{"compound": "Li4UO5", "space_group": "I4/m", "system": "temperature: 300", "method": "Boltzmann equation in r2SCAN", "mean fractional phonon linewidth ⟨Γ/ω⟩ at room temperature from r²SCAN [%]": 11.7}